According to DFT (PBEsol), a (11$\bar{2}$0) slab of Sr$_{3}$SSe$_{2}$ [P$\bar{3}$m1] (t$_{film}$ = 6.5 Å) has a surface energy σ of 0.88 J/m2.

According to DFT (PBEsol), a (010) slab of ZnSrSb$_{2}$ [Pnma] (t$_{film}$ = 10.9 Å) has a surface energy σ of 0.69 J/m2.

According to HSE06 hybrid DFT, a (001) slab of Ru$_{6}$WTi$_{5}$ [Immm] (t$_{film}$ = 6.5 Å) (remark: doubtful: it includes the strain energy of another functional's geometry) has a surface energy σ of 2.77 J/m2.

According to HSE06 hybrid DFT, a (110) slab of ZnIr$_{2}$Cr [P4/mmm] (t$_{film}$ = 9.6 Å) (remark: doubtful: it includes the strain energy of another functional's geometry) has a surface energy σ of 2.57 J/m2.

At the DFT (PBEsol) level, a (110) slab of Al$_{3}$AgMn$_{2}$ [P4/mmm] (t$_{film}$ = 7.8 Å) shows a surface energy σ of 1.81 J/m2.

According to r2SCAN+D3(BJ), a (100) slab of ZnHg$_{2}$O$_{3}$ [Cmc2$_{1}$] (t$_{film}$ = 5.3 Å) has a surface energy σ of 0.72 J/m2.

At the HSE06 hybrid DFT level, a (110) slab of Al$_{2}$Ir$_{3}$Mo [P4/mmm] (t$_{film}$ = 10.2 Å) (remark: doubtful: it includes the strain energy of another functional's geometry) shows a surface energy σ of 2.81 J/m2.

At the r2SCAN+rVV10 level, a (110) slab of Mg$_{3}$CaSr$_{2}$ [P4/mmm] (t$_{film}$ = 5.7 Å) shows a surface energy σ of 0.58 J/m2.

At the HSE06 hybrid DFT level, a (100) slab of Pt$_{2}$HfScSr [I$\bar{4}$m2] (t$_{film}$ = 6.8 Å) (remark: doubtful: it includes the strain energy of another functional's geometry) shows a surface energy σ of 1.31 J/m2.

According to HSEsol+SOC, a (10$\bar{1}$0) slab of Al$_{3}$PdZr$_{2}$ [P6$_{3}$/mmc] (t$_{film}$ = 13.9 Å) (remark: doubtful: it includes the strain energy of another functional's geometry) has a surface energy σ of 1.89 J/m2.

According to HSE06 hybrid DFT, a (0001) slab of Rh$_{3}$Ti [P6$_{3}$/mmc] (t$_{film}$ = 10.8 Å) (remark: doubtful: it includes the strain energy of another functional's geometry) has a surface energy σ of 2.27 J/m2.

At the DFT (PBEsol) level, a (010) slab of Cu$_{4}$Au [Immm] (t$_{film}$ = 7.1 Å) shows a surface energy σ of 1.65 J/m2. Experiment gives Cu0.8Au0.2 (alloy) a mean surface energy of 1.16 J/m² (1123 K).

According to r2SCAN meta-GGA, a (0001) slab of Nb$_{3}$Ta$_{4}$ [R$\bar{3}$m] (t$_{film}$ = 13.2 Å) has a surface energy σ of 2.86 J/m2.

According to r2SCAN+D3(BJ), a (0001) slab of indium(III) telluride [R$\bar{3}$c] (t$_{film}$ = 10.0 Å) (remark: doubtful: it includes the strain energy of another functional's geometry) has a surface energy σ of 0.12 J/m2.

According to DFT (PBEsol), a (100) slab of GaInSSe [Pmn2$_{1}$] (t$_{film}$ = 7.8 Å) has a surface energy σ of 0.43 J/m2.

At the r2SCAN meta-GGA level, the (100) surface of Rh2Sb [Pnma] (8.5 Å film) shows a surface energy σ of 1.27 J/m2.

At the DFT (PBEsol) level, a (11$\bar{2}$0) slab of In$_{3}$PSb$_{2}$ [P$\bar{3}$m1] (t$_{film}$ = 4.0 Å) shows a surface energy σ of 0.38 J/m2.

At the DFT (PBEsol) level, the (001) surface of MgY2F8 [C2/m] (8.6 Å film) shows a surface energy σ of 0.64 J/m2.

At the HSE06 hybrid DFT level, the (110) surface of YScIn2N4 [P4mm] (4.7 Å film) shows a surface energy σ of 0.91 J/m2.

According to DFT (PBEsol), a (0001) slab of Mg$_{4}$Ca$_{3}$ [P6$_{3}$/m] (t$_{film}$ = 10.9 Å) has a surface energy σ of 0.58 J/m2.

According to HISS, the (11-20) surface of SrNi2Ge [R-3m] (6.1 Å film) (remark: doubtful: it includes the strain energy of another functional's geometry) has a surface energy σ of 1.20 J/m2.

According to HSE06 hybrid DFT, a (001) slab of MoTaB [Cmcm] (t$_{film}$ = 6.3 Å) (remark: doubtful: it includes the strain energy of another functional's geometry) has a surface energy σ of 3.74 J/m2.

According to r2SCAN+D4, a (010) slab of potassium hexafluoroarsenate [C2/m] (t$_{film}$ = 15.4 Å) has a surface energy σ of 0.14 J/m2.

According to MACE-MPA-0 (machine-learned potential), a (11$\bar{2}$0) slab of CuLuO$_{2}$ [R$\bar{3}$m] (t$_{film}$ = 3.4 Å) has a surface energy σ of 0.88 J/m2.

At the N12 level, the (100) surface of Rb3AuSn4 [Pmmn] (17.7 Å film) (remark: doubtful: it includes the strain energy of another functional's geometry) shows a surface energy σ of 0.19 J/m2.

According to vdW-DF3-opt1, the (100) surface of Tl4InBr5 [I4/m] (5.2 Å film) (remark: doubtful: it includes the strain energy of another functional's geometry) has a surface energy σ of 0.21 J/m2.

At the DFT-LDA level, a (100) slab of AlB$_{2}$P$_{2}$As [C2] (t$_{film}$ = 10.3 Å) (remark: doubtful: it includes the strain energy of another functional's geometry) shows a surface energy σ of 1.45 J/m2.

At the DFT-LDA level, a (11$\bar{2}$0) slab of AuAgCa$_{2}$As$_{2}$ [P$\bar{6}$m2] (t$_{film}$ = 8.8 Å) (remark: doubtful: it includes the strain energy of another functional's geometry) shows a surface energy σ of 1.08 J/m2.

At the HISS level, a (010) slab of Ge$_{6}$SiC [Cm] (t$_{film}$ = 7.5 Å) (remark: doubtful: it includes the strain energy of another functional's geometry) shows a surface energy σ of 0.95 J/m2.

At the BEEF-vdW level, a (001) slab of ZnTi$_{8}$ [I4/mmm] (t$_{film}$ = 5.9 Å) (remark: doubtful: it includes the strain energy of another functional's geometry) shows a surface energy σ of 1.78 J/m2.

At the DFT (PBEsol) level, the (110) surface of VRh [P4/mmm] (15.3 Å film) shows a surface energy σ of 2.88 J/m2.

According to DFT (PBEsol), the (11-20) surface of CoCuO3 [R-3] (7.2 Å film) has a surface energy σ of 1.16 J/m2.